DFT results

At the PBEsol level, a neutral Ti-on-Zr antisite defect in TiZrCN (R3m) (28-atom cell) shows a density of states N(E) averaged over approximately EF ± 0.4 eV of 0.303 states/eV per atom.
At the r2SCAN+rVV10 level, Co substituting for Mo in 2H-MoS2 (P63/mmc) (1 in 8) shows a total magnetic moment per cell of 3 μ_B and a largest on-site spin moment of 1.826 μ_B.
At the PBEsol level, a Te dopant on a P site (9-fold site) in MgCo6P4 (P-6m2) (1 in 12) shows a density of states N(E) averaged over approximately EF ± 0.4 eV of 0.610 states/eV per atom.
At the LDA level, Si substituting for P in Ga6N3P2As (C222) (1 in 4) (remark: doubtful) shows a total magnetic moment per cell of 0.000 μ_B and a largest on-site spin moment of 0.000 μ_B.
According to PBEsol, Ga4AlN2P3 (Cm) has a density of states N(E) averaged over approximately EF ± 0.4 eV of 0.067 states/eV per atom.
According to PBEsol, the (110) surface of Cs2Ga2As2O (C2/m) (3.8 Å film) has an EA of 1.9 eV.
At the rMS-RPBEl level, the TiW2Mn (110) surface (F-43m) (10.8 Å film) (remark: doubtful: it includes the strain energy of another functional's geometry) shows a surface energy σ of 2.8 J/m^2.
At the PBEsol level, HgZn2S2Te (P3m1) shows an E_f of -0.4 eV per atom.
According to PBEsol, a neutral Hf vacancy defect (next to 4 Se and 2 Te) in a sheet of HfSeTe (27-atom cell) has a calculated largest Eg near the Fermi energy of 0.641 eV and a calculated energy of the lowest unoccupied state relative to the highest occupied state of 0.641 eV.
At the HSE06+D3(BJ) level, HfZrSSe3 (P3m1) shows a calculated largest Eg near the Fermi energy of 0.959 eV and a calculated energy of the lowest unoccupied state relative to the highest occupied state of 0.959 eV.
At the PBEsol level, Cd2MgZn5Te8 (Cm) shows a mean atomic volume of 30 Å³/atom.
At the PBEsol level, neutral interstitial Pt in Zr3Pt4Si4 (Immm) (33-atom cell, from the pure elements) shows a defect formation energy of 2.3 eV.
At the HSE06 level, the PdAuIn2 (110) surface (P4/mmm) (7.0 Å film) (remark: doubtful: the k-mesh, or the interpolation on it, may be too coarse) shows a density of states N(E) averaged over approximately EF ± 0.2 eV of 0.299 states/eV per atom.
According to r2SCAN+rVV10, CaPtZnAl2 (I4mm) has a mean atomic volume of 19 Å³/atom.
According to r²SCAN, a Cl dopant on a S site (site 2 of 3) in Pb6S5Te (P-3m1) (1 in 15) has a calculated largest Eg near the Fermi energy of 0.713 eV and a calculated energy of the lowest unoccupied state relative to the highest occupied state of 0.000 eV.
At the vdW-DF level, the ScMnPt2 (100) surface (I4/mmm) (6.1 Å film) shows a magnetic moment per atom of 1.1 Bohr magnetons per atom.
According to r²SCAN, the NbAuAl (110) surface (I4mm) (8.4 Å film) has a density of states N(E) averaged over approximately EF ± 0.2 eV of 0.530 states/eV per atom.
At the PET-OMat-S (machine-learned potential) level, Ti substituting for Cu in Cu2CdGeTe4 (I-42m) (1 in 8) shows a substitution energy E_sub of 0.1 eV.
According to r²SCAN, a neutral Zn vacancy defect (site 3 of 5) in MgZn5S2Se4 (Cm) (24-atom cell) has a mean outward displacement of first-shell atoms from the defect site of 0.041 angstrom and a displacement d_max of the most displaced host atom of 0.139 angstrom.
At the r2SCAN+SOC level, a neutral Sr vacancy defect in Sr3Ir4Sn4 (I-42m) (33-atom cell) shows a density of states N(E) averaged over approximately EF ± 0.4 eV of 0.495 states/eV per atom.
At the r²SCAN level, Mg8Pt2Bi3 (Cmmm) shows a cell length a of 9.068 angstrom, a lattice parameter b of 14.98 angstrom and a lattice parameter c of 4.556 angstrom.
At the PBEsol level, the CaSnN2 (10-10) surface (R-3m) (9.5 Å film) shows a work function φ of 4.7 eV.
According to BEEF-vdW, an Ag dopant on an Al site (site 1 of 2) in D022 tantalum trialuminide (1 in 27) has a substitution energy E_sub of 1.3 eV.
At the PBEsol level, Sr2MgSn (Fm-3m) shows an E_f of -0.4 eV per atom.
According to r2SCAN+SOC, In substituting for Pt in fluorite-type PtAl2 (Fm-3m) (1 in 16) has a density of states N(E) averaged over approximately EF ± 0.4 eV of 0.360 states/eV per atom.
At the rSCAN level, a neutral Mg vacancy defect (site 1 of 3) in ordered Mg0.5Zn0.5O (Cm) (36-atom cell, from the pure elements) (remark: doubtful: it includes the strain energy of another functional's geometry) shows a defect formation energy of 9.1 eV.
According to GFN1-xTB (tight binding), TiPt3Se8 (P-3m1) (remark: doubtful: the average over energy may be far from the value at the Fermi level itself, and can even change the other way) has a density of states N(E) averaged over approximately EF ± 0.4 eV of 0.709 states/eV per atom.
According to MS-B86bl, MgHgZn4Te6 (P3m1) has a calculated largest Eg near the Fermi energy of 0.655 eV and a calculated energy of the lowest unoccupied state relative to the highest occupied state of 0.655 eV.
According to MS-PBEl, the HfTi2C2N (110) surface (I4mm) (4.4 Å film) (remark: doubtful: it includes the strain energy of another functional's geometry) has a surface energy σ of 1.6 J/m^2.
According to r²SCAN, a (311) film of IrSn2 (about 8 Å thick) has a density of states N(E) averaged over approximately EF ± 0.2 eV of 0.707 states/eV per atom.
According to SevenNet-0 (machine-learned potential), a neutral Cu vacancy in CaCu3Sn4O12 (Im-3) (40-atom cell, from the pure elements) has a defect formation energy of 1.9 eV.
At the PBEsol level, a Pb dopant on a Ga site in CoGaSn (F-43m) (1 in 8) shows a substitution energy E_sub of 1.2 eV.